At the PBE0-D3(BJ)//ωB97X-D3(BJ) level, the gas-phase dissociative ionization e⁻ + Ru(EtCp)Et(CO) → Ru(EtCp)(CO) + C2H5⁺ + 2 e⁻ (remark: not checked against measurements) shows a thermochemical threshold energy at 0 K of 11.06 eV.

According to BEEF-vdW on rev-vdW-DF2 geometries, an ordered monolayer of the thiol C11H24S (R-SH → RS* + ½ H2, R = undecyl) on bare TiN(100) (4.48 molecules per nm², 2 per cell) (remark: not checked against measurements) has a reaction energy per molecule (from the uncoated surface and the gas, negative if favourable) of -1.54 eV and a work function of the uncoated surface of 3.14 eV.

At the r²SCAN-D4//ωB97X-D3(BJ) level, the reactant complex of the gas-phase abstraction Pt(CH3)3Cp + OH → Pt(CH2)(CH3)2Cp + H2O (S = 1/2) (remark: not checked against measurements) shows an enthalpy at 298 K relative to the separated reactants of -23.3 kJ/mol.

According to rev-vdW-DF2, SiCl2 on the silicon-terminated (021) surface of C49-phase TiSi2 (lattice parameters a < c < b) (remark: this method missed its lab check on binding energies) has a harmonic free energy of adsorption at 10 Pa (200 °C) of -0.82 eV, a harmonic free energy of adsorption at 10 Pa (300 °C) of -0.56 eV and a harmonic free energy of adsorption at 10 Pa (400 °C) of -0.31 eV.